DFT results

Formula, Symmetry, Theory, Unscreened Drude ħω_p [eV], Minimum unscreened plasma energy over polarizations [eV], Lowest plasmon energy ħω_pl [eV], Plasmonic quality factor −ε_1/ε_2 at 633 nm, Solar-weighted absorptance of an optically thick sample [%], T_lum (film thickness 10 nm) [%]
Y2Ru3Al, P63/mmc, DFT-r2SCAN, 3.56, 3.09, 14.90, 0.13, 37, 19
CuAu₈Si₂, "Immm, No. 71", DFT-r2SCAN, 5.78, 5.12, 11.79, 0.70, 30, 25